Relaxed structures from a DFT study of Ru on In's site in InAl3P4 (P-43m)

They can include metastable forms and reference structures, such as a clean host or a free molecule. Learned potentials proposed many of the starting structures, and made any amorphous part.

A periodic cell (Al18In5P24Ru, charge +1), relaxed in HSE06:
48
Lattice="-5.5794 -5.5794 5.5794 -5.5794 5.5794 5.5794 -5.5794 0 -11.1589" pbc="T T T"
P -7.072 1.482 -7.012
Al -8.399 -2.814 -5.639
In -5.605 -0.009 -5.566
Al -8.411 2.823 -5.545
P -9.849 -4.256 -4.27
P -7.079 -1.501 -4.145
P -9.71 1.436 -4.13
Al -11.213 -2.82 -2.819
Al -8.379 -0.028 -2.797
Al -2.777 -0.041 -2.768
Al -11.127 2.821 -2.833
Al -5.58 2.764 -2.784
P -7.072 -4.151 -1.499
P -9.712 -1.514 -1.494
P -4.157 -1.465 -1.467
P -7.044 1.427 -1.456
P -12.606 1.482 -1.504
P -9.717 4.127 -1.451
Al -8.38 -2.829 -0.008
In -11.158 -0.015 -0.049
In -5.591 -0.013 0.028
Ru -0.014 0.004 0
Al -8.376 2.775 -0.01
P -1.342 -1.322 1.315
P -12.599 -1.461 1.446
P -9.709 1.429 1.438
P -7.041 4.13 1.436
P -9.691 -4.152 1.478
P -7.042 -1.509 1.47
P -4.15 1.485 1.49
Al -13.982 -0.043 2.75
Al -5.548 -2.817 2.799
Al -8.38 -0.031 2.776
Al -2.774 0.043 2.768
Al -11.179 2.763 2.764
Al -5.632 2.823 2.816
P -9.678 -1.503 4.127
P -4.111 -1.441 4.088
P -7.053 1.438 4.11
P -6.906 -4.26 4.254
In -11.155 -0.011 5.542
Al -8.353 2.817 5.529
Al -8.355 -2.818 5.619
In -5.592 -0.006 5.569
P -9.694 1.477 6.998
P -7.069 -1.442 7.054
Al -8.403 0.044 8.373
P -9.848 -1.31 9.832

A periodic cell (Al18In5P24Ru, net moment 1 μB), relaxed in HSE06:
48
Lattice="-5.5794 -5.5794 5.5794 -5.5794 5.5794 5.5794 -5.5794 0 -11.1589" pbc="T T T"
P -7.053 1.485 -7.018
Al -8.404 -2.837 -5.615
In -5.59 0.003 -5.571
Al -8.384 2.851 -5.578
P -9.847 -4.279 -4.3
P -7.07 -1.485 -4.147
P -9.703 1.48 -4.137
Al -11.176 -2.849 -2.852
Al -8.377 -0.001 -2.806
Al -11.149 2.871 -2.846
Al -2.753 -0.011 -2.734
P -7.067 -4.141 -1.491
P -9.706 -1.501 -1.502
P -4.153 -1.452 -1.459
P -7.03 1.44 -1.452
P -12.584 1.5 -1.508
P -9.698 4.14 -1.453
P -15.309 -1.287 -1.395
In -11.149 -0.001 -0.052
Al -8.369 -2.802 -0.002
In -5.582 -0.002 0.043
Al -8.365 2.789 -0.002
P -1.421 -1.274 1.383
P -9.703 1.442 1.447
P -7.036 4.144 1.449
P -9.673 -4.144 1.482
P -7.027 -1.501 1.494
P -12.581 -1.449 1.451
P -4.148 1.498 1.5
Al -13.984 -0.015 2.728
Al -5.563 -2.85 2.849
Al -11.14 -2.797 2.797
Al -8.358 -0.003 2.798
Al -2.805 0.036 2.804
Al -11.177 2.78 2.775
Al -5.587 2.866 2.836
P -9.667 -1.482 4.14
P -4.123 -1.451 4.12
P -7.036 1.482 4.131
P -6.896 -4.28 4.303
Al -8.333 -2.832 5.608
In -11.146 0.007 5.561
In -5.578 0.009 5.574
Al -8.351 2.852 5.575
Ru -5.573 5.489 5.573
P -7.032 -1.448 7.034
P -9.685 1.484 7.016
Al -8.349 0.037 8.349

A periodic cell (Al18In5P24Ru, charge -1, net moment 2 μB), relaxed in HSE06:
48
Lattice="-5.5794 -5.5794 5.5794 -5.5794 5.5794 5.5794 -5.5794 0 -11.1589" pbc="T T T"
P -7.078 1.487 -7.024
Al -8.421 -2.874 -5.577
In -5.616 0.002 -5.595
Al -8.415 2.88 -5.6
P -9.779 -4.299 -4.194
P -7.072 -1.482 -4.147
P -9.709 1.488 -4.139
Al -11.152 -2.87 -2.843
Al -5.595 -2.789 -2.794
Al -13.936 0 -2.799
Al -8.383 0.004 -2.811
Al -2.784 0.004 -2.79
Al -11.173 2.877 -2.845
P -9.711 -1.483 -1.492
P -4.139 -1.449 -1.467
P -7.032 1.446 -1.461
P -12.593 1.486 -1.498
P -7.027 -4.132 -1.445
P -9.7 4.132 -1.447
Al -8.368 -2.785 -0.001
In -11.159 0.001 -0.036
In -5.574 0 0.028
Al -8.367 2.788 -0.002
P -9.71 -4.134 1.44
P -1.386 -1.266 1.382
P -7.034 4.133 1.441
P -7.021 -1.484 1.487
P -12.597 -1.447 1.46
P -9.704 1.447 1.456
P -4.142 1.485 1.491
Al -5.583 -2.874 2.839
Al -11.142 -2.788 2.786
Al -13.951 0.005 2.784
Al -8.352 0.003 2.804
Al -2.799 0 2.792
Al -5.563 2.875 2.836
P -9.664 -1.483 4.14
P -4.128 -1.481 4.128
P -7.028 1.488 4.132
P -6.961 -4.305 4.195
Al -8.314 -2.873 5.572
In -11.118 0.003 5.585
In -5.577 -0.003 5.574
Al -8.321 2.879 5.594
P -7.026 -1.478 7.024
P -9.657 1.486 7.019
P -9.771 -1.27 9.767
Ru -11.156 0 11.157

A periodic cell (Al18In5P24Ru, charge -2, net moment 3 μB), relaxed in HSE06:
48
Lattice="-5.5794 -5.5794 5.5794 -5.5794 5.5794 5.5794 -5.5794 0 -11.1589" pbc="T T T"
P -7.047 1.464 -7.049
Al -8.427 -2.837 -5.562
In -5.587 0.008 -5.6
Al -8.415 2.831 -5.628
P -9.798 -4.213 -4.219
P -7.044 -1.459 -4.14
P -9.705 1.465 -4.131
Al -11.141 -2.837 -2.85
Al -5.586 -2.778 -2.785
Al -8.375 0.004 -2.802
Al -11.201 2.831 -2.84
Al -2.733 0.038 -2.742
P -7.045 -4.129 -1.46
P -9.712 -1.461 -1.469
P -4.107 -1.459 -1.462
P -12.621 1.466 -1.467
P -7.026 1.455 -1.457
P -9.703 4.123 -1.47
Al -8.368 -2.778 -0.001
In -11.178 -0.001 -0.017
In -5.552 0 0.009
Al -8.367 2.804 -0.004
P -9.693 -4.131 1.455
P -12.628 -1.456 1.454
P -7.019 -1.459 1.463
P -9.707 1.456 1.452
P -4.112 1.468 1.463
P -7.034 4.123 1.464
Al -14.002 0.037 2.735
Al -2.741 -0.034 2.736
Al -11.152 -2.777 2.778
Al -5.594 -2.838 2.843
Al -8.36 0.003 2.795
Al -5.536 2.831 2.835
P -9.693 -1.46 4.134
P -4.11 -1.452 4.11
P -7.035 1.467 4.125
P -6.938 -4.212 4.213
Al -8.309 -2.837 5.556
In -11.151 0.007 5.591
In -5.579 -0.015 5.575
Al -8.321 2.833 5.624
P -6.937 4.219 6.938
P -7.046 -1.451 7.043
P -9.691 1.462 7.04
Al -8.415 -0.031 8.415
P -9.795 -1.363 9.792
Ru -11.156 0.002 11.154

A periodic cell (Al18In5P24Ru, charge +3, net moment 2 μB), relaxed in HSE06:
48
Lattice="-5.5794 -5.5794 5.5794 -5.5794 5.5794 5.5794 -5.5794 0 -11.1589" pbc="T T T"
P -6.879 -1.29 -9.854
Al -8.372 0.093 -8.36
P -7.061 1.494 -6.993
Al -8.353 -2.783 -5.654
Ru -11.162 -5.557 -5.574
In -5.597 -0.001 -5.535
Al -8.375 2.81 -5.496
P -9.853 -4.246 -4.273
P -7.064 -1.501 -4.126
P -9.698 1.432 -4.125
Al -11.229 -2.785 -2.782
Al -2.795 -0.056 -2.789
Al -8.358 -0.029 -2.783
Al -11.066 2.803 -2.796
Al -5.577 2.765 -2.782
P -7.059 -4.136 -1.498
P -9.686 -1.516 -1.493
P -7.039 1.44 -1.452
P -12.581 1.495 -1.496
P -4.154 -1.439 -1.448
P -9.709 4.16 -1.435
Al -8.368 -2.833 -0.002
In -11.116 -0.009 -0.047
In -5.613 -0.01 0.035
Al -8.366 2.774 -0.003
P -12.574 -1.436 1.44
P -9.694 1.441 1.445
P -7.026 4.162 1.424
P -9.678 -4.136 1.491
P -7.047 -1.513 1.484
P -4.159 1.497 1.492
Al -5.508 -2.785 2.773
Al -13.938 -0.057 2.777
Al -8.378 -0.03 2.776
Al -11.162 2.763 2.771
Al -5.67 2.809 2.788
P -9.669 -1.504 4.119
P -4.092 -1.436 4.09
P -7.037 1.434 4.117
P -6.885 -4.25 4.275
In -11.134 -0.001 5.524
Al -8.361 2.804 5.492
Al -8.38 -2.783 5.649
In -5.575 0 5.572
P -9.679 1.49 6.992
P -7.061 -1.428 7.061
Al -8.361 0.093 8.352
P -9.869 -1.282 9.858

A periodic cell (Al18In5P24Ru, charge -3, net moment 2 μB), relaxed in HSE06:
48
Lattice="-5.5794 -5.5794 5.5794 -5.5794 5.5794 5.5794 -5.5794 0 -11.1589" pbc="T T T"
P -9.697 -1.461 -7.035
P -7.052 1.466 -7.047
Al -8.453 -2.875 -5.554
In -5.587 0.015 -5.6
Al -8.421 2.852 -5.642
P -9.85 -4.274 -4.277
P -7.056 -1.458 -4.152
P -9.702 1.48 -4.132
Al -11.134 -2.876 -2.884
Al -11.211 2.857 -2.854
Al -5.598 -2.763 -2.782
Al -13.973 -0.024 -2.759
Al -8.376 0.013 -2.805
Al -2.714 0.059 -2.712
P -7.054 -4.124 -1.461
P -9.721 -1.464 -1.484
P -4.109 -1.455 -1.46
P -12.611 1.472 -1.472
P -7.023 1.468 -1.459
P -9.7 4.133 -1.475
P -15.33 -1.33 -1.403
Al -8.367 -2.755 -0.001
In -11.176 0.001 -0.023
In -5.555 0.001 0.016
Al -8.368 2.816 -0.003
P -1.398 -1.326 1.392
P -9.683 -4.124 1.457
P -12.627 -1.452 1.452
P -7.011 -1.463 1.478
P -9.711 1.47 1.455
P -4.122 1.474 1.467
P -7.038 4.132 1.47
Al -14.022 0.059 2.706
Al -11.141 -2.763 2.774
Al -8.358 0.011 2.798
Al -2.762 -0.029 2.751
Al -5.527 2.857 2.848
Al -5.598 -2.876 2.879
P -9.68 -1.461 4.143
P -7.04 1.484 4.127
P -6.884 -4.272 4.27
Al -8.28 -2.872 5.547
In -11.15 0.01 5.59
In -5.58 -0.014 5.574
Al -8.317 2.853 5.641
Ru -5.576 5.453 5.573
P -7.035 -1.459 7.032
P -9.689 1.465 7.039

A periodic cell (Al18In5P24Ru, charge -1), relaxed in HSE06:
48
Lattice="-5.5794 -5.5794 5.5794 -5.5794 5.5794 5.5794 -5.5794 0 -11.1589" pbc="T T T"
P -7.052 1.482 -7.026
Al -8.438 -2.877 -5.588
In -5.59 0.008 -5.578
Al -8.381 2.873 -5.612
P -9.889 -4.342 -4.346
P -12.585 -1.466 -4.15
P -7.078 -1.48 -4.157
P -9.705 1.511 -4.141
Al -11.15 -2.891 -2.889
Al -11.184 2.897 -2.851
Al -5.604 -2.783 -2.801
Al -13.887 0.026 -2.846
Al -8.384 0.012 -2.815
Al -2.735 0.014 -2.71
P -7.065 -4.137 -1.487
P -9.711 -1.498 -1.511
P -4.149 -1.449 -1.458
P -15.238 -1.257 -1.454
P -7.029 1.448 -1.452
P -12.587 1.502 -1.504
P -9.696 4.145 -1.462
In -11.151 0.002 -0.056
Al -8.369 -2.788 -0.001
In -5.581 -0.003 0.049
Al -8.367 2.801 -0.003
P -1.467 -1.225 1.433
P -9.705 1.452 1.45
P -9.673 -4.138 1.484
P -7.025 -1.5 1.508
P -12.588 -1.441 1.451
P -4.154 1.498 1.503
P -7.04 4.148 1.456
Al -14.005 0.016 2.706
Al -11.137 -2.782 2.793
Al -8.353 0.012 2.81
Al -2.845 0.021 2.838
Al -5.556 2.894 2.843
Al -5.585 -2.892 2.885
P -9.662 -1.479 4.149
P -4.148 -1.47 4.146
P -7.034 1.512 4.137
P -6.867 -4.331 4.345
Al -8.308 -2.868 5.59
In -11.142 0.011 5.571
In -5.577 0.019 5.574
Al -8.344 2.885 5.613
Ru -5.571 5.351 5.553
P -9.68 1.488 7.021

A periodic cell (Al18In5P24Ru, charge +2, net moment 1 μB), relaxed in DD-RSH-CAM:
48
Lattice="-5.5794 -5.5794 5.5794 -5.5794 5.5794 5.5794 -5.5794 0 -11.1589" pbc="T T T"
P -7.078 1.493 -7.005
Al -8.375 -2.807 -5.662
In -5.611 -0.011 -5.558
Al -8.396 2.817 -5.512
P -9.868 -4.26 -4.269
P -7.085 -1.512 -4.139
P -9.709 1.429 -4.13
Al -11.228 -2.81 -2.807
Al -2.795 -0.057 -2.778
Al -8.378 -0.035 -2.794
Al -11.097 2.817 -2.825
Al -5.581 2.757 -2.783
P -7.072 -4.152 -1.502
P -9.706 -1.526 -1.5
P -4.171 -1.458 -1.466
P -7.053 1.431 -1.465
P -12.591 1.485 -1.513
P -9.713 4.136 -1.446
Al -8.379 -2.836 -0.008
In -11.136 -0.014 -0.05
In -5.614 -0.01 0.027
Ru -0.016 0.007 0
Al -8.377 2.77 -0.01
P -12.585 -1.454 1.445
P -9.704 1.433 1.445
P -7.047 4.141 1.428
P -9.69 -4.151 1.483
P -7.047 -1.52 1.478
P -4.168 1.487 1.501
Al -5.533 -2.808 2.787
Al -13.964 -0.061 2.76
Al -8.382 -0.036 2.773
Al -2.785 0.067 2.775
Al -11.18 2.755 2.764
Al -5.665 2.821 2.806
P -9.671 -1.514 4.12
P -4.1 -1.445 4.078
P -7.051 1.429 4.109
P -6.889 -4.262 4.254
P -4.298 4.274 4.256
In -11.145 -0.013 5.535
Al -8.365 2.81 5.494
Al -8.38 -2.81 5.644
In -5.589 -0.01 5.568
P -6.896 4.263 6.892
P -9.684 1.488 6.994
P -7.078 -1.441 7.063
Al -8.391 0.067 8.367

A periodic cell (Al18In5P24Ru, charge +1), relaxed in DD-RSH-CAM:
48
Lattice="-5.5794 -5.5794 5.5794 -5.5794 5.5794 5.5794 -5.5794 0 -11.1589" pbc="T T T"
P -7.076 1.486 -7.013
Al -8.402 -2.817 -5.639
In -5.606 -0.009 -5.566
Al -8.414 2.827 -5.545
P -9.854 -4.26 -4.274
P -7.084 -1.505 -4.144
P -9.709 1.438 -4.129
Al -11.214 -2.823 -2.822
Al -8.38 -0.029 -2.797
Al -2.773 -0.04 -2.765
Al -11.128 2.824 -2.836
Al -5.58 2.764 -2.784
P -7.075 -4.15 -1.502
P -9.71 -1.519 -1.499
P -4.155 -1.467 -1.469
P -7.046 1.428 -1.457
P -12.608 1.487 -1.508
P -9.715 4.126 -1.454
In -11.158 -0.015 -0.052
Al -8.38 -2.83 -0.008
In -5.59 -0.013 0.03
Ru -0.014 0.004 -0.001
Al -8.376 2.776 -0.009
P -1.337 -1.317 1.311
P -12.601 -1.462 1.448
P -9.708 1.431 1.439
P -7.043 4.129 1.438
P -9.688 -4.151 1.482
P -7.044 -1.513 1.475
P -4.149 1.489 1.495
Al -13.985 -0.043 2.746
Al -5.548 -2.82 2.802
Al -8.379 -0.031 2.777
Al -2.771 0.042 2.766
Al -11.18 2.762 2.764
Al -5.632 2.826 2.819
P -9.673 -1.508 4.125
P -4.107 -1.443 4.084
P -7.054 1.44 4.109
P -6.902 -4.263 4.258
In -11.153 -0.011 5.541
Al -8.35 2.82 5.53
Al -8.352 -2.821 5.62
In -5.591 -0.008 5.568
P -9.691 1.48 6.999
P -7.073 -1.442 7.058
Al -8.407 0.044 8.376
P -9.852 -1.307 9.836

A periodic cell (Al18In5P24Ru, net moment 1 μB), relaxed in DD-RSH-CAM:
48
Lattice="-5.5794 -5.5794 5.5794 -5.5794 5.5794 5.5794 -5.5794 0 -11.1589" pbc="T T T"
P -7.056 1.487 -7.018
Al -8.405 -2.839 -5.615
In -5.59 0.002 -5.571
Al -8.386 2.854 -5.58
P -9.849 -4.281 -4.302
P -12.612 -1.45 -4.125
P -7.074 -1.488 -4.145
P -9.702 1.484 -4.135
Al -11.176 -2.851 -2.854
Al -8.377 -0.001 -2.807
Al -11.152 2.874 -2.849
Al -2.75 -0.011 -2.732
P -7.07 -4.14 -1.493
P -9.703 -1.505 -1.506
P -4.149 -1.455 -1.461
P -7.032 1.441 -1.453
P -12.586 1.503 -1.511
P -9.696 4.137 -1.456
P -15.304 -1.283 -1.399
In -11.149 -0.002 -0.054
Al -8.369 -2.802 -0.002
In -5.58 -0.003 0.044
Al -8.365 2.789 -0.002
P -1.427 -1.27 1.387
P -9.701 1.443 1.448
P -9.671 -4.142 1.485
P -12.584 -1.451 1.453
P -7.029 -1.504 1.498
P -4.147 1.502 1.503
P -7.038 4.142 1.452
Al -13.987 -0.014 2.726
Al -11.14 -2.798 2.797
Al -8.357 -0.002 2.8
Al -2.808 0.037 2.808
Al -11.177 2.78 2.775
Al -5.584 2.869 2.838
Al -5.564 -2.852 2.851
P -9.663 -1.486 4.138
P -4.122 -1.454 4.119
P -7.038 1.486 4.13
P -6.894 -4.282 4.305
Al -8.331 -2.834 5.608
In -11.145 0.006 5.56
In -5.578 0.01 5.573
Al -8.349 2.855 5.578
Ru -5.573 5.485 5.574
P -9.683 1.487 7.017
Al -8.346 0.037 8.346

A periodic cell (Al18In5P24Ru, charge -1, net moment 2 μB), relaxed in DD-RSH-CAM:
48
Lattice="-5.5794 -5.5794 5.5794 -5.5794 5.5794 5.5794 -5.5794 0 -11.1589" pbc="T T T"
P -7.08 1.49 -7.027
Al -8.422 -2.875 -5.573
In -5.617 0.001 -5.597
Al -8.415 2.881 -5.603
P -9.771 -4.301 -4.187
P -7.074 -1.484 -4.144
P -9.707 1.493 -4.137
Al -11.149 -2.871 -2.843
Al -5.595 -2.789 -2.794
Al -13.93 -0.001 -2.804
Al -8.384 0.006 -2.812
Al -2.789 0.004 -2.796
Al -11.177 2.878 -2.845
P -9.708 -1.485 -1.494
P -4.135 -1.452 -1.469
P -7.034 1.447 -1.462
P -12.596 1.489 -1.499
P -9.697 4.128 -1.45
P -7.026 -4.129 -1.443
Al -8.368 -2.785 -0.001
In -11.159 0.001 -0.037
In -5.573 0 0.028
Al -8.367 2.788 -0.002
P -9.712 -4.131 1.439
P -1.394 -1.264 1.389
P -7.036 4.13 1.443
P -7.024 -1.485 1.489
P -12.6 -1.449 1.461
P -9.702 1.448 1.457
P -4.14 1.487 1.492
Al -5.587 -2.875 2.839
Al -11.143 -2.788 2.786
Al -13.946 0.005 2.789
Al -8.352 0.004 2.805
Al -2.804 0 2.797
Al -5.56 2.876 2.836
P -9.661 -1.486 4.136
P -4.129 -1.486 4.128
P -7.029 1.492 4.131
P -6.969 -4.306 4.187
Al -8.314 -2.875 5.568
In -11.117 0.002 5.586
In -5.577 -0.002 5.574
Al -8.321 2.88 5.597
P -7.025 -1.483 7.023
P -9.656 1.489 7.022
P -9.763 -1.269 9.759
Ru -11.156 0.001 11.156

A periodic cell (Al18In5P24Ru, charge -2, net moment 3 μB), relaxed in DD-RSH-CAM:
48
Lattice="-5.5794 -5.5794 5.5794 -5.5794 5.5794 5.5794 -5.5794 0 -11.1589" pbc="T T T"
P -7.047 1.463 -7.053
Al -8.423 -2.834 -5.558
In -5.585 0.006 -5.603
Al -8.411 2.827 -5.631
P -9.788 -4.204 -4.21
P -7.043 -1.458 -4.136
P -9.703 1.469 -4.129
Al -11.137 -2.834 -2.846
Al -5.585 -2.778 -2.785
Al -8.375 0.006 -2.802
Al -11.204 2.827 -2.836
Al -2.737 0.042 -2.746
P -7.044 -4.126 -1.458
P -9.709 -1.46 -1.469
P -4.101 -1.462 -1.465
P -12.626 1.466 -1.465
P -7.028 1.457 -1.458
P -9.699 4.12 -1.474
Al -8.368 -2.777 0
In -11.179 -0.001 -0.015
In -5.55 -0.001 0.006
Al -8.367 2.804 -0.003
P -9.696 -4.128 1.454
P -12.633 -1.458 1.457
P -7.023 -1.456 1.462
P -9.705 1.459 1.453
P -4.108 1.467 1.462
P -7.037 4.12 1.469
Al -13.998 0.041 2.74
Al -2.744 -0.038 2.739
Al -11.153 -2.777 2.777
Al -5.598 -2.835 2.839
Al -8.361 0.005 2.796
Al -5.533 2.827 2.83
P -9.693 -1.46 4.129
P -4.11 -1.456 4.11
P -7.036 1.471 4.124
P -6.947 -4.204 4.204
P -4.207 4.207 4.205
Al -8.312 -2.833 5.552
In -11.152 0.005 5.593
In -5.579 -0.014 5.574
Al -8.325 2.829 5.627
P -6.945 4.21 6.946
P -7.046 -1.455 7.043
P -9.691 1.461 7.045
Al -8.412 -0.035 8.413
Ru -11.156 0.002 11.154

A periodic cell (Al18In5P24Ru, charge +3, net moment 2 μB), relaxed in DD-RSH-CAM:
48
Lattice="-5.5794 -5.5794 5.5794 -5.5794 5.5794 5.5794 -5.5794 0 -11.1589" pbc="T T T"
P -6.878 -1.288 -9.854
Al -8.369 0.099 -8.363
P -7.065 1.499 -6.99
Al -8.356 -2.784 -5.658
Ru -11.162 -5.557 -5.574
In -5.599 -0.001 -5.532
Al -8.378 2.814 -5.491
P -9.855 -4.25 -4.271
P -7.072 -1.507 -4.124
P -9.695 1.43 -4.123
Al -11.236 -2.785 -2.783
Al -2.795 -0.062 -2.787
Al -8.358 -0.029 -2.782
Al -11.059 2.807 -2.799
Al -5.576 2.763 -2.779
P -7.064 -4.135 -1.503
P -9.684 -1.523 -1.499
P -4.159 -1.443 -1.451
P -7.04 1.441 -1.453
P -12.58 1.503 -1.503
P -9.707 4.158 -1.433
In -11.115 -0.007 -0.052
Al -8.368 -2.833 -0.002
In -5.613 -0.008 0.04
Al -8.366 2.773 -0.003
P -12.571 -1.438 1.442
P -9.692 1.442 1.446
P -7.028 4.161 1.423
P -9.673 -4.135 1.496
P -7.048 -1.519 1.49
P -4.16 1.505 1.499
Al -5.502 -2.785 2.775
Al -13.939 -0.063 2.777
Al -8.378 -0.03 2.775
Al -11.164 2.761 2.769
Al -5.678 2.811 2.792
P -9.661 -1.511 4.117
P -4.085 -1.434 4.084
P -7.041 1.432 4.116
P -6.882 -4.254 4.273
In -11.132 -0.001 5.52
Al -8.359 2.808 5.487
In -5.575 0 5.572
Al -8.377 -2.784 5.654
P -9.674 1.495 6.99
P -7.068 -1.425 7.067
Al -8.364 0.098 8.355
P -9.871 -1.28 9.858

A periodic cell (Al18In5P24Ru, charge -3, net moment 2 μB), relaxed in DD-RSH-CAM:
48
Lattice="-5.5794 -5.5794 5.5794 -5.5794 5.5794 5.5794 -5.5794 0 -11.1589" pbc="T T T"
P -7.043 1.458 -7.055
Al -8.444 -2.857 -5.555
In -5.582 0.007 -5.591
Al -8.415 2.825 -5.642
P -9.804 -4.231 -4.228
P -7.054 -1.456 -4.139
P -9.703 1.477 -4.127
Al -11.134 -2.86 -2.869
Al -5.584 -2.754 -2.786
Al -8.375 0.011 -2.8
Al -11.214 2.825 -2.838
Al -2.735 0.054 -2.738
P -7.04 -4.113 -1.462
P -9.713 -1.462 -1.479
P -4.101 -1.455 -1.453
P -12.633 1.462 -1.465
P -7.03 1.471 -1.458
P -9.706 4.126 -1.481
Al -8.364 -2.752 -0.003
In -11.172 -0.001 -0.019
In -5.561 0.003 0.009
Al -8.369 2.825 -0.003
P -12.634 -1.453 1.447
P -1.382 -1.371 1.378
P -9.692 -4.111 1.455
P -7.015 -1.458 1.473
P -9.707 1.468 1.45
P -4.106 1.466 1.461
P -7.031 4.128 1.474
Al -2.737 -0.029 2.732
Al -14 0.054 2.732
Al -11.153 -2.756 2.776
Al -8.359 0.01 2.792
Al -5.523 2.828 2.836
Al -5.599 -2.86 2.862
P -9.68 -1.461 4.128
P -4.108 -1.461 4.107
P -7.037 1.477 4.124
P -6.93 -4.23 4.221
Al -8.29 -2.855 5.547
In -11.15 0.002 5.581
In -5.576 -0.012 5.573
Al -8.325 2.823 5.637
Ru -5.586 5.523 5.583
P -7.043 -1.458 7.042
P -9.695 1.455 7.05
Al -8.42 -0.031 8.421
P -9.779 -1.363 9.78

A periodic cell (Al18In5P24Ru, charge -1), relaxed in DD-RSH-CAM with forces of up to 0.11 eV/Å left:
48
Lattice="-5.5794 -5.5794 5.5794 -5.5794 5.5794 5.5794 -5.5794 0 -11.1589" pbc="T T T"
P -7.054 1.487 -7.027
Al -8.442 -2.879 -5.586
In -5.59 0.007 -5.578
Al -8.384 2.877 -5.615
P -9.895 -4.346 -4.348
P -7.082 -1.483 -4.156
P -12.585 -1.469 -4.149
P -9.704 1.515 -4.14
Al -11.149 -2.893 -2.89
Al -13.884 0.027 -2.851
Al -11.185 2.899 -2.85
Al -5.604 -2.783 -2.801
Al -8.384 0.013 -2.816
Al -2.732 0.016 -2.708
P -7.067 -4.136 -1.49
P -9.708 -1.502 -1.515
P -4.145 -1.45 -1.461
P -15.236 -1.253 -1.46
P -7.031 1.449 -1.454
P -12.591 1.505 -1.506
P -9.693 4.143 -1.465
In -11.151 0.002 -0.058
Al -8.369 -2.788 -0.001
In -5.58 -0.004 0.049
Al -8.367 2.802 -0.002
P -1.471 -1.222 1.44
P -9.671 -4.136 1.487
P -7.028 -1.502 1.511
P -12.592 -1.441 1.453
P -9.703 1.453 1.452
P -4.15 1.502 1.504
P -7.042 4.147 1.459
Al -14.008 0.018 2.704
Al -11.138 -2.782 2.793
Al -8.353 0.012 2.811
Al -2.848 0.023 2.842
Al -5.554 2.896 2.843
Al -5.587 -2.893 2.885
P -9.658 -1.484 4.147
P -4.147 -1.473 4.144
P -7.036 1.517 4.136
P -6.86 -4.335 4.346
Al -8.303 -2.872 5.587
In -11.141 0.01 5.57
In -5.576 0.019 5.573
Al -8.342 2.889 5.616
Ru -5.572 5.338 5.555
P -9.678 1.492 7.021
